First-principles data

Formula	Space group	System	Theory	Remark	E − E(Imm2 order, 40% unlike pairs) [meV atom⁻¹]
orthorhombic BeHgZn3Se5	C222	C2 order with 40% unlike pairs	HSE06	doubtful: a label or description may not fit the structure that was computed	0.748